First-principles data

WSi2 (I4/mmm), C11b structure, in biaxial tension in (001), equal strains in the plane, free along its normal
functional: r2SCAN meta-GGA
remark: past the first instability in r2SCAN
d(Si–Si) of the most stretched bond at a biaxial strain of 12%: 2.864 Å